Simulation summary

DFT-PBEsol gives TaNbCo₆ (P4/mmm) (uniaxial [100] strain of +2%) a D(E) averaged from about 0.2 eV below to about 0.2 eV above EF of 1.021 states/eV per atom, a strain energy Es of 4.071 meV per atom and a uniaxial tensile stress (negative in compression) of 5.649 GPa.
DFT-r2SCAN predicts that HfNi4Sn (F-43m) (-1% biaxial strain in the (001) plane) has a D(E) averaged from about 0.2 eV below to about 0.2 eV above EF of 0.807 states/eV per atom, a strain energy Es of 2.281 meV per atom and an avg. in-plane stress (+ = tension) of -2.650 GPa.
r2SCAN+D3(BJ) predicts that Ga₄S₃Te₃ (C2/m) (at p = 3 GPa) has a D(E) averaged from about 0.2 eV below to about 0.2 eV above EF of 0.217 states/eV per atom.
DFT (LDA) predicts that Co₃GeSi₂ (Cmmm) ((010) biaxial strain, ε = +2%) has a D(E) averaged from about 0.2 eV below to about 0.2 eV above EF of 0.988 states/eV per atom, a DOS spin polarization near EF of -42.59 % and a max. atomic spin moment ms of 0.429 Bohr magnetons.
revPBE gives Cu₃AuBr₄ (I4/mmm) (remark: doubtful) a D(E) averaged from about 0.2 eV below to about 0.2 eV above EF of 0.227 states/eV per atom.
LDA (VWN) predicts that Ag3Pd3Sn2 (Pmm2) has a D(E) averaged from about 0.2 eV below to about 0.2 eV above EF of 0.423 states/eV per atom.
revPBE gives PtAuAg₂Zn₄ (Pmmm) (lattice parameters set to PtAuCu₂Zn₄ values) a D(E) averaged from about 0.2 eV below to about 0.2 eV above EF of 0.281 states/eV per atom.
r2SCAN+rVV10 gives PtPd₃GeSi₃ (Pm) a D(E) averaged from about 0.2 eV below to about 0.2 eV above EF of 0.264 states/eV per atom.
WC gives Heusler VNi2Sn (Fm-3m) a D(E) averaged from about 0.2 eV below to about 0.2 eV above EF of 1.223 states/eV per atom, a Fermi-surface average of vF of 1.951 10⁵ m/s, a DOS spin polarization near EF of 48.28 % and a max. atomic spin moment ms of 0.648 Bohr magnetons.
DFT-PBEsol predicts that In₂GaS₃ (Immm) has a D(E) averaged from about 0.2 eV below to about 0.2 eV above EF of 0.320 states/eV per atom.
DFT-PBEsol predicts that Hf₂Ta₂NbC₅ (R-3m) ((0001) biaxial strain, ε = -1%) has a D(E) averaged from about 0.2 eV below to about 0.2 eV above EF of 0.267 states/eV per atom, a strain energy Es of 4.557 meV per atom and an avg. in-plane stress (+ = tension) of -6.303 GPa.
DFT-PBEsol gives TaCrRu2N4 (P3m1) a D(E) averaged from about 0.2 eV below to about 0.2 eV above EF of 0.770 states/eV per atom, a DOS spin polarization near EF of 25.80 % and a max. atomic spin moment ms of 1.658 Bohr magnetons.